When an O atom (bonded to 1 Ga and 2 Zn; 3.82 Å from the defect) at an O vacancy (charge 0; the missing O was bonded to 1 Ga and 2 Zn; nearest metals Ga at 1.5 Å, Zn at 1.6 Å, Zn at 2.6 Å, Ga at 2.9 Å and Zn at 3.7 Å) in a-InGaZnO (In:Ga:Zn = 1:3:6) is calculated with r²SCAN (remark: not checked against measurements; a learned potential made the glass; includes a lasting rearrangement of the glass; with the core hole its sign may differ), the initial-state O 1s binding energy relative to the average for oxygen in the defect-free film is -0.03 eV and the initial-state oxygen 1s core-electron binding energy minus that of the same atom without the defect is 0.13 eV.

When SiO2/GaN(1-100) interface with a nearby nitrogen vacancy (6.2 Å into the GaN from interface 2, at a site bonded to 4 Ga, Fermi level at the VBM of GaN, against N2 molecules) is calculated with HSE06 (remark: one site in one model; not checked against measurements), the ΔHf (q = +3) is 0.34 eV, the ΔHf (q = +2) is 0.75 eV, the ΔHf (q = +1) is 1.10 eV, the ΔHf (q = 0) is 4.12 eV and the ΔHf (q = -1) is 7.27 eV.

We ran scalar-relativistic r2SCAN on the Br–Br pair (neutral atoms, isolated) (lowest electronic state found, unrestricted calculation) and found that its ⟨S^2⟩ at 0.3 Å separation is 2.00, its ⟨S^2⟩ at 0.35 Å separation is 2.00, its ⟨S^2⟩ at 0.4 Å separation is 1.01, its ⟨S^2⟩ at 0.45 Å separation is 2.01, its ⟨S^2⟩ at 0.5 Å separation is 2.01 and its ⟨S^2⟩ at 0.6 Å separation is 6.01.

We ran r2SCAN-D4//rev-vdW-DF2 on solid Cd(Me)2 (molecular crystal, sp. gr. P21/c, Z(primitive) = 4) (remark: the same calculation in rev-vdW-DF2 missed its lab check on differences between like compounds; melting and decomposition are ignored; this method overstates metal-organics' vapor pressures, on average over tenfold) and found that its log10 vapour pressure (Pa) at -100 °C is -3.8, its log10 vapour pressure (Pa) at -50 °C is 0.1, its log10 vapour pressure (Pa) at 0 °C is 2.4, its log10 vapour pressure (Pa) at 25 °C is 3.3 and its sublimation point at 1 Torr is 265 K.

When the reaction RuCpEt(CO)2 → C9H9O2Ru* + H* (by C-H scission; RuCpEt(CO)2 = dicarbonyl(cyclopentadienyl)(ethyl)ruthenium) on clean C54-TiSi2(001) surface (1.57 nm² surface unit cell, gas-phase pressure of 10 Pa) is calculated with transition-state theory on rev-vdW-DF2//r2SCAN+rVV10 (remark: this method missed its lab check on sticking probabilities; the product is barely a minimum; the slab has a lower form; with estimated vibrations), the log10 of the backward rate constant (s⁻¹) at 250 °C is 13.0.

When B on Si's site in Si2N2O (Cmc21) (charge +1, spin 1, about C1 symmetry, nucleus: B with 1 O at 1.42 Å and 3 N at 1.53 to 1.65 Å, part of the defect, 1.63 Å from the atom with the most spin) is calculated with PBEsol on HSE06 geometries, the a_iso(¹¹B) is -10.4 MHz, the axial part b of the boron-11 hyperfine tensor (where A∥ = a + 2b) is 0.44 MHz, the ¹¹B quadrupolar coupling constant CQ is -0.69 MHz and the spin density integrated over the atom's Voronoi cell is -0.014 electrons.

When antipolar orthorhombic (Pbca) Hf0.5Zr0.5O2 with Y on 6.25% of the cation sites and Ta on 6.25% of the cation sites (stress-free, one quasi-random Hf14Zr14Y2Ta2O64 cell) is calculated with r2SCAN+rVV10, the ECN(Y) is 6.8, the mean bond length around Y is 2.262 Å, the ECN(Hf) is 6.8, the mean bond length around Hf is 2.136 Å, the ECN(Zr) is 6.8 and the mean bond length around Zr is 2.148 Å.

When the reaction [C4H9O3P]H* + Ru(EtCp)2 → [C4H9O3P]Ru(EtCp)* + EtCpH (Ru(EtCp)2 = bis(ethylcyclopentadienyl)ruthenium) at a full inhibitor layer of butylphosphonic acid (bound by BuPO3H2 + OH* → PC4H10O3* + H2O; 3.3 per nm²), less one molecule per cell, on a-HfO2 with a surface OH coverage of 6.7 per nm² (supercell area of 1.19 nm²) is calculated with optB88-vdW//r2SCAN+rVV10 (remark: not checked against measurements; from a constrained structure, not a true saddle; one patch of a glass that a learned potential made), the ETS − E(separated reactants) is 1.18 eV and the transition-state energy relative to the adsorbed state is 2.73 eV.

We ran r²SCAN on O-site vacancy in amorphous quaternary In–Ga–Zn–O, In:Ga:Zn = 1:1:4 (structure 3, 156 atoms per cell, EF = EC, μ = ½E(O2)) (remark: a learned potential made the glass; not checked against measurements) and found that its formation energy at the most stable site in charge state +2 is 2.21 eV and its formation energy at the most stable site in charge state 0 is 2.61 eV.

We ran PBE0-D3(BJ) on the gas-phase reaction MgCp(SH) → MgCp + SH and found that its Mg-S bond length to the leaving ligand in the reactant is 2.295 Å, its total Wiberg-Mayer bond order to the leaving ligand is 0.54, its relaxed force constant of the bond that breaks is 159 N/m, its Σq_Bader over the atoms of the leaving ligand, reactant state is -0.81 e and its vertical bond dissociation energy, electronic energy only is 355 kJ mol⁻¹.

When the gas-phase reaction WCl5(NH2) → WCl5 + NH2 is calculated with a collision-limit estimate on ωB97M-V//PBE0-D3(BJ) (remark: not checked against measurements; spin-orbit coupling is treated only roughly), the upper bound on log10(k∞/s⁻¹) at 200 °C is -3.9, the upper bound on log10(k∞/s⁻¹) at 300 °C is 0.0 and the upper bound on log10(k∞/s⁻¹) at 400 °C is 2.7.

We ran rev-vdW-DF2 on nickel–ligand bond scission Ni(CH3CH(CH3)NC(CH3)NC(CH3)CH3)* → Ni* + CH3CH(CH3)NC(CH3)NC(CH3)CH3* on Al/Ni-terminated NiAl(110) (remark: this method puts whole depositions too far uphill) and found that its reaction energy at infinite separation of the adsorbed species is 0.27 eV.

When the gas-phase reaction AuMe(vtms) → AuMe + SiMe3(vinyl) (vtms: vinyltrimethylsilane) is calculated with PBE0-D3(BJ) (remark: this method missed its lab check), the bond strength as the dissociation enthalpy at T = 298 K is 130.2 kJ mol⁻¹ and the ΔrS(298 K, 1 bar) is 152 J/(mol K).

We ran r2SCAN+rVV10 on a vacant S site near the amorphous HfO2/monolayer MoS2 interface (1.5 Å into the monolayer MoS2 from interface 2, at a site bonded to 3 Mo, Fermi level at the VBM of monolayer MoS2, against orthorhombic S8) (remark: one site in one model; a broken-symmetry spin state; not checked against measurements) and found that its ΔHf (q = -1) is 4.34 eV.

When Cr3Si-type HgZr3 (crystal structure from r2SCAN) is calculated with r²SCAN, the ρ₀λ product (constant mean free path approximation) is 16.4 ×10⁻¹⁶ Ω m².

We ran ωB97X-D3(BJ) on gaseous LaF⁻ (doublet, anion of: lanthanum monofluoride) and found that its La–F separation is 2.167 Å.